Computed values

Q: What does PET-OMat-S (machine-learned potential) give for the (100) surface of TiAu3 (I4/mmm) (8.5 Å film)?
A: The surface energy σ is 1.22 J/m².

Q: What does DFT-LDA give for TlAlSSe(11-20) (#160) (7.3 Å film)?
A: The surface energy σ is 0.33 J/m².

Task: estimate the r2SCAN meta-GGA result for bismuth oxyselenide(101) (#139) (7.5 Å film) (remark: doubtful: it includes the strain energy of another functional's geometry).
Answer: surface energy σ 0.45 J/m²

Q: What does DFT (PBEsol) give for tetragonal perovskite barium plumbate(100) (12.0 Å film)?
A: The surface energy σ is 0.81 J/m².